First-principles data

[DFT (r2SCAN)] amorphous InGaZnO_x (In/Ga/Zn molar ratio 1/2/1), Ga atom (bonded to 5 O; 3.74 Å from the defect) at an O vacancy holding one H (charge +1; as H on metal; the missing O was bonded to 1 In, 2 Ga and 1 Zn; nearest metals Ga at 1.8 Å, In at 2.0 Å, Ga at 2.5 Å, Zn at 2.6 Å and Ga at 3.7 Å) (remark: not checked against measurements; a learned potential made the glass; without the cell's charged background, about 0.2 eV higher per unit of positive charge; with the core hole its sign may differ): Ga 1s BE shift (initial state only) vs. mean Ga BE of the defect-free film = -0.04 eV, Ga 1s BE shift (initial state only, same atom, defective minus pristine) = 0.11 eV
[HSE06 + Boltzmann transport with a constant mean free path] NbNiTe5 (Cmcm), r2SCAN structure, axes a < b < c (remark: not checked against measurements; without dispersion, so weakly bound layers or chains may lie too far apart): three-axis average of the transverse orbital MR at a field-mean free path product of 100 T nm = 2.9 %, three-axis average of the transverse orbital MR at a field-mean free path product of 1000 T nm = 68 %, longitudinal orbital magnetoresistance Δρ/ρ at Bℓ = 100 T nm, averaged over three axes = 1.2 %, longitudinal orbital magnetoresistance Δρ/ρ at Bℓ = 1000 T nm, averaged over three axes = 13 %
[r²SCAN on r²SCAN+rVV10 geometries] bare Cu(111), surface Cu atom (bonded to 9 Cu, and to 2 C of the adsorbate; 0.1 Å above the adsorbate-free surface's top heavy atom) beside the adsorbed product of the step RuCp2 → Ru(C5H5)* + C5H5*, coverage 1.14 per nm² (remark: the product may have lower forms): ground-state Bader charge of Cu = 0.11 e, q_Bader(Cu) with the core hole (hole charge included) = 0.61 e
[RPBE] RuAl (Pm-3m, No. 221) (remark: not checked against measurements; uses lower magnetic states in which it wasn't relaxed): Schottky formation energy per f.u. (isolated vacancies) = 4.51 eV, formation energy of a well-separated antisite pair = 2.11 eV, formation energy of an Ru Frenkel pair (isolated vacancy and interstitial) = 6.40 eV, formation energy of an Al Frenkel pair (isolated vacancy and interstitial) = 8.29 eV